Simulation summary

| compound | space group | case | functional | remark | result |
|---|---|---|---|---|---|
| TbAs (100) (Fm-3m)/Na2O (110) (Fm-3m) | - | - | r2SCAN+rVV10 | - | closest atomic contact across the interface 2.14 Å; interface dipole potential 2.51 eV |
| LaH2 (110) (Fm-3m)/ZnGeAs2 (110) (I-42d) | - | - | r2SCAN+rVV10 | - | closest atomic contact across the interface 2.67 Å; interface dipole potential -2.70 eV |
| BaSrTi2O6 (110) (I4mm) [perovskite (100)] on an YCuS2 (100) (Pnma) substrate | - | - | r2SCAN+rVV10 with HSE06 band edges | - | valence band discontinuity ΔEv (positive if higher in BaSrTi2O6) -2.66 eV; conduction band discontinuity ΔEc (positive if higher in BaSrTi2O6) -2.00 eV |
| monolayer ZrS2 on Sn(101) | - | - | r2SCAN+rVV10 with HSE06 band edges | this method failed a lab check: a barrier's change between two contacts, against spectra | Schottky barrier height for electrons 0.320 eV; Schottky barrier height for holes 1.67 eV |
| NiVTe2 | Pmna | - | DFT (r2SCAN) | - | K0 26 GPa |
| NiTiO3 (0001) (R-3) on a MgBr2 (0001) (P-3m1) substrate | - | - | r2SCAN+rVV10 with HSE06 band edges | - | valence band discontinuity ΔEv (positive if higher in NiTiO3) 1.68 eV; conduction band discontinuity ΔEc (positive if higher in NiTiO3) 0.386 eV |
| SrNb4O6 (001) (P4/mmm)/WC (10-10) (P-6m2) | - | - | r2SCAN+rVV10 | - | work of separation W_sep 2.78 J m-2; closest atomic contact across the interface 2.27 Å; contact potential difference V_CPD -2.67 eV |
| BaAgSb (0001) (P63/mmc)/Si (111) (Fd-3m), fit 2 | - | - | r2SCAN+rVV10 | - | closest atomic contact across the interface 3.24 Å |
| I4/mmm Sr2ZnN2(001) on Fm-3m CaS(100) | - | - | r2SCAN+rVV10 with HSE06 band edges | - | valence band discontinuity ΔEv (positive if higher in Sr2ZnN2) 0.352 eV; conduction band discontinuity ΔEc (positive if higher in Sr2ZnN2) -1.42 eV |
| P63/mmc Hf2S(10-12) on Fm-3m SrTe(100) | - | - | r2SCAN+rVV10 | this method failed a lab check: work of separation | work of separation W_sep 1.14 J m-2 |
| In2Se3-tet on WSi2N4 | - | - | r2SCAN+rVV10 | - | interlayer adhesion energy 16.1 meV/Å^2; interlayer spacing 3.36 Å; interface dipole energy 0.114 eV |
| BeO (11-20) (P63mc)/CaS (100) (Fm-3m) | - | - | r2SCAN+rVV10 | - | work of separation W_sep 0.391 J m-2; closest atomic contact across the interface 2.36 Å; interface dipole potential 0.141 eV |
| RbHoS2 (0001) (R-3m) on a BN (0001) (P63/mmc) substrate | - | - | r2SCAN+rVV10 with HSE06 band edges | 4f levels left out | valence band discontinuity ΔEv (positive if higher in RbHoS2) 4.79 eV; conduction band discontinuity ΔEc (positive if higher in RbHoS2) 2.43 eV |
| Bi (0001) (R-3m) on SiGe (110) (F-43m) | - | - | r2SCAN+rVV10 with HSE06 band edges | this method failed a lab check: a barrier's change between two metals on one substrate | Schottky barrier height for electrons 0.823 eV; Schottky barrier height for holes 0.185 eV |
| tetragonal dititanium carbide | #136 | partner: MgO(001), face: (1 1 1) | r2SCAN+rVV10 | - | work of adhesion to the MgO(001) surface from r2SCAN with the rVV10 van der Waals correction 1.91 J m-2 |
| V2O5 (001) (P21/m) on an InSe (0001) (P63/mmc) substrate | - | - | r2SCAN+rVV10 with HSE06 band edges | - | valence band discontinuity ΔEv (positive if higher in V2O5) -2.46 eV; conduction band discontinuity ΔEc (positive if higher in V2O5) -0.749 eV |
| Sn (110) (I41/amd) on Cu2CdSiSe4 (010) (Pmn21) | - | - | r2SCAN+rVV10 with HSE06 band edges | this method failed a lab check: a barrier's change between two metals on one substrate | Schottky barrier height for electrons 0.414 eV; Schottky barrier height for holes 1.16 eV |
| P63/mmc Zr(0001) on Pnnm FeSe2(010), fit 3 | - | - | r2SCAN+rVV10 | this method failed a lab check: work of separation | work of separation W_sep 3.50 J m-2 |
| PaAs (100) (Fm-3m) on BaO (100) (Fm-3m) | - | - | r2SCAN+rVV10 with HSE06 band edges | this method failed a lab check: a barrier's change between two metals on one substrate | Schottky barrier height for electrons -0.0260 eV; Schottky barrier height for holes 3.25 eV |
| LaH2 (110) (Fm-3m) on AlAs (110) (F-43m) | - | - | r2SCAN+rVV10 with HSE06 band edges | this method failed a lab check: a barrier's change between two metals on one substrate | Schottky barrier height for electrons 0.221 eV; Schottky barrier height for holes 1.76 eV |
| IrO2 (110) (P42/mnm) on KMgF3 (100) (Pm-3m) | - | - | r2SCAN+rVV10 with HSE06 band edges | this method failed a lab check: a barrier's change between two metals on one substrate | Schottky barrier height for electrons 4.60 eV; Schottky barrier height for holes 5.20 eV |
| LiZnN (110) (F-43m)/GaAs (110) (F-43m) | - | - | r2SCAN+rVV10 | - | work of separation W_sep 0.933 J m-2; closest atomic contact across the interface 1.91 Å; interface dipole potential -1.30 eV |
| monolayer InSe on Al(110) | - | - | r2SCAN+rVV10 with HSE06 band edges | this method failed a lab check: a barrier's change between two contacts, against spectra | Schottky barrier height for electrons 0.141 eV; Schottky barrier height for holes 2.27 eV |
| KBiS2 (10-14) (R-3m) on an InP (110) (F-43m) substrate | - | - | r2SCAN+rVV10 with HSE06 band edges | - | valence band discontinuity ΔEv (positive if higher in KBiS2) -1.07 eV; conduction band discontinuity ΔEc (positive if higher in KBiS2) -0.757 eV |